## Cd$_3$BeS$_2$Te$_2$ (Pm), biaxially strained by -1.5% in the (001) plane
DFT (PBEsol) results
electron band mass: 0.12 m_0